Calculated properties

PBEsol gives Mg6SO3Se2 in P1 a low-frequency dielectric constant of 8.9.
PBEsol gives AlGa₂In₃P₆ in No. 156 (remark: doubtful) a low-frequency dielectric constant of 12.7.
PBEsol gives Br₅ClCsIn₂Y in No. 1 a low-frequency dielectric constant of 11.3.
r2SCAN predicts that AsClSr₂ in No. 166 ((0001) plane strained biaxially by +3%, remaining dimensions unchanged) has a low-frequency dielectric constant of 16.8.
PBEsol gives SrInO6I in P312 (on the lattice of RaInO6I) a low-frequency dielectric constant of 16.4.
r2SCAN predicts that BiBrCaS₂ in No. 12 has a low-frequency dielectric constant of 19.8.
LDA+U predicts that Ag₃LiSe₄Ti in No. 215 has a low-frequency dielectric constant of 11.2.
PBEsol predicts that Sr2SnO2SeS in Cm (-1% biaxial strain in the (100) plane) has a low-frequency dielectric constant of 16.7.
r2SCAN gives ordered LiInS₀.₅Te₁.₅ in No. 5 a low-frequency dielectric constant of 9.1.
r2SCAN gives AgAl₂LiSe₄ in No. 121 a low-frequency dielectric constant of 7.6.
r2SCAN+D3(BJ)-ATM gives Cs₂H₆Pd in No. 225 a low-frequency dielectric constant of 5.4.
r2SCAN gives Ba3Zr2PbO9 in P-3m1 a low-frequency dielectric constant of 41.4.